[DFT (PBEsol)] Pd₆GeSi₅ (P4mm, No. 99): density = 8.295 g/cm³, mean distance to the nearest neighbour = 2.469 Å, lattice constant a = 3.368 Å, lattice constant c = 15.03 Å, mean distance from the Pd site to its 10 nearest neighbours = 2.675 Å
[DFT (PBEsol)] VN (P6₃/mmc, No. 194): density = 6.501 g/cm³, mean distance to the nearest neighbour = 2.032 Å, lattice constant a = 2.741 Å, lattice constant c = 5.099 Å, shortest distance from V to another atom = 2.032 Å; vs experiment: VN (rock-salt (B1), Fm-3m): density 6.13 g/cm³ (theoretical density from lattice constant)
[DFT (PBEsol)] Ca₃MnReSe₇ (I4mm, No. 107): density = 5.287 g/cm³, mean distance to the nearest neighbour = 2.588 Å, lattice constant a = 4.260 Å, lattice constant c = 31.64 Å, mean distance from the Se site to its first shell of neighbours = 2.548 Å
[DFT (PBE)] CuCr₄AlTe₈ (F4̄3m, No. 216), uniaxially strained by +2.4% along [110]: density = 5.901 g/cm³, mean distance to the nearest neighbour = 2.671 Å, shortest distance from Cu to its first shell of neighbours = 2.636 Å, longest distance from Cu to its first shell of neighbours = 2.636 Å, mean transverse strain = -0.747 %